amorphous InGaZnO_x (In/Ga/Zn molar ratio 5/1/3), O atom (bonded to 2 In and 1 Ga; 3.60 Å from the defect) at an O vacancy (charge 0; the missing O was bonded to 1 Ga and 2 Zn; nearest metals Ga at 1.6 Å, Zn at 1.7 Å, Zn at 1.8 Å, In at 3.0 Å and Ga at 3.4 Å)
functional: DFT-r2SCAN
remark: such values missed their lab check; a learned potential made the glass; the sign means little, as η is near 1
C_Q(¹⁷O): -4.49 MHz
η (EFG): 0.95

amorphous gallium zinc oxide with an atomic Ga:Zn ratio of 1:2, O atom (bonded to 1 Ga and 3 Zn at 1.85 to 2.02 Å), pristine, quenched model 1
functional: r²SCAN with semicore states
remark: such values missed their lab check; a learned potential made the glass
C_Q(¹⁷O): 1.97 MHz